Calculations on Sb on Se's site in free-standing monolayer 1T-SnSe2 with HSE06 (remark: depends on the cell's size; not checked against measurements) yield a ΔH_f for q = 0 with solid Sb and solid Se as reservoirs of 1.62 eV.

Calculations on an Al atom (bonded to 5 O at 1.72 to 1.95 Å; 2.5 Å from the defect's centre; 3.3 Å into the amorphous Al2O3 from the interface) at an O vacancy with added S (charge +4; 5.3 Å into the amorphous Al2O3 from the interface) in a stack of all-amorphous Al2O3-on-InGaZnO4 stack with PBEsol ΔSCF on HSE06 geometries (remark: atoms' shifts narrowly missed their lab check; one small model of the interface; includes a wider rearrangement of the stack; atoms move off their sites; the frozen core made Al's shifts 12% off in test molecules) yield an Al 2p core-level shift (CLS) referenced to the same atom in the defect-free cell of 1.84 eV, a contribution of initial-state effects to the aluminum 2p XPS shift compared with the same atom without the defect of 1.88 eV and a final-state (screening) contribution to the Al 2p binding energy shift relative to the same atom in the defect-free structure of -0.04 eV.